DFT results

We ran AM05 on Bi7SnCu4Ni2 (space group Pm, #6) and found that its density of states within about 0.4 eV of the Fermi energy is 0.451 states/eV per atom.
When Zn2Ag2Sr3P4 (space group P-3m1, #164) (-1.2% biaxial strain in the (10-10) plane) is calculated with vdW-DF-cx, the density of states within about 0.4 eV of the Fermi energy is 0.081 states/eV per atom.
When Ni9YLa2 (space group R-3m, #166) (+2.25% shear strain between [0001] and [1-100]) is calculated with vdW-DF-C09, the density of states within about 0.4 eV of the Fermi energy is 1.000 states/eV per atom.
When Cu6TiZr2Hf3 (space group Cmm2, #35) is calculated with DFT (PBEsol), the density of states within about 0.4 eV of the Fermi energy is 0.558 states/eV per atom.
When Al9Ag2Cu4 (space group C2/m, #12) (+1.5% uniaxial strain along [010]) is calculated with AM05, the density of states within about 0.4 eV of the Fermi energy is 0.320 states/eV per atom.
We ran GFN1-xTB (tight binding) on Sn2Si5C4Ge3 (space group R3m) (at 1.5 GPa) and found that its density of states within about 0.4 eV of the Fermi energy is 0.236 states/eV per atom.
When Nb2Y5O12 (space group C2/m, #12) (-2% biaxial strain in the (001) plane) is calculated with DFT (r2SCAN), the density of states within about 0.4 eV of the Fermi energy is 0.073 states/eV per atom, the strain energy per atom is 10.95 meV per atom and the average in-plane stress (tensile positive) is -6.436 GPa.
We ran DFT (r2SCAN) on Nb3Ru4Ge4 (space group Immm) and found that its density of states within about 0.4 eV of the Fermi energy is 0.645 states/eV per atom.
When RuNiCo8Ir2 (space group C2, #5) is calculated with DFT (PBEsol), the density of states within about 0.4 eV of the Fermi energy is 1.431 states/eV per atom, the spin polarization ratio near the Fermi energy is -21.47 % and the highest spin magnetic moment among all atomic sites is 1.457 μ_B.
We ran GAM on CuCo4Se8 (space group F-43m, #216) (+1% biaxial strain in the (111) plane) and found that its density of states within about 0.4 eV of the Fermi energy is 0.723 states/eV per atom, its strain energy per atom is 0.756 meV per atom and its average in-plane stress (tensile positive) is 0.743 GPa.
We ran DFT (r2SCAN) on Y2Mo2O7 (space group Fd-3m) (-1% biaxial strain in the (001) plane) and found that its density of states within about 0.4 eV of the Fermi energy is 0.219 states/eV per atom, its spin polarization ratio near the Fermi energy is 99.95 %, its highest spin magnetic moment among all atomic sites is 1.759 μ_B, its strain energy per atom is 2.919 meV per atom and its average in-plane stress (tensile positive) is -3.615 GPa.
When NiIrPt4Al8 (space group P2/m) is calculated with DFT (LDA), the density of states within about 0.4 eV of the Fermi energy is 0.258 states/eV per atom.
When YCrGa5 (space group P4/mmm) (no spin) is calculated with DFT (PBEsol), the density of states within about 0.4 eV of the Fermi energy is 0.771 states/eV per atom and the energy relative to the FM-initialized state is 272.3 meV per Cr atom.
We ran mTASK on V3GaC2 (space group P63/mmc) and found that its density of states within about 0.4 eV of the Fermi energy is 0.461 states/eV per atom.
When Fe2Ru9Cu (space group P4/mmm) is calculated with DFT (PBEsol), the density of states within about 0.4 eV of the Fermi energy is 1.153 states/eV per atom, the spin polarization ratio near the Fermi energy is -4.25 % and the highest spin magnetic moment among all atomic sites is 1.181 μ_B.
When Zn4Sc3Si4 (space group Immm, #71) (-2.4% uniaxial strain along [010]) is calculated with DFT (PBEsol), the density of states within about 0.4 eV of the Fermi energy is 0.434 states/eV per atom, the strain energy per atom is 4.199 meV per atom and the uniaxial stress σ (positive in tension) is -3.295 GPa.